First-principles data

With DFT-r2SCAN, we obtain for TlCsI2 in No. 160 a total (electronic + ionic) dielectric constant of 9.4.
With GW (G0W0@r²SCAN), we obtain for Ag2BaGeSSe3 in No. 1 (uniaxial [100] strain of +1%) a theoretical lowest direct bandgap of 1.588 eV.
Calculations on Si3CGe2 in I-4m2 with HSE12s yield a lowest zone-centre optic mode frequency (negative when imaginary) of 99.96 1/cm.
With r²SCAN+D3(BJ)-ATM, we obtain for ZnPd6Hf in No. 123 ((001) biaxial strain, ε = +1.5%) a volume of 15.2 Å3/atom.
Calculations on beryllium monoxide in No. 225 with WC yield a theoretical band gap Eg of 8.20 eV. As measured, BeO (P63mc) has a band gap of 10.6 eV.
Calculations on InAl2P2As in I-4m2 with MACE-MPA-0 (machine-learned potential) yield a C44 of 50.72 GPa, a VRH Poisson's ratio of 0.306, an empirically predicted hardness HV of 5.445 GPa, a longitudinal acoustic velocity (polycrystalline average) of 5.973 km s⁻¹, a vt (polycrystal) of 3.159 km s⁻¹ and an elastic-constant Debye temperature TD of 367.5 K.
Calculations on WBaSe4 in No. 141 ((001) biaxial strain, ε = +2%) with DFT-PBEsol yield a volume of 36.1 Å3/atom.
Calculations on MgHf2Zr in P4mm with PET-MAD-S 1.6 (machine-learned potential) yield an E_form of 0.07 eV atom⁻¹.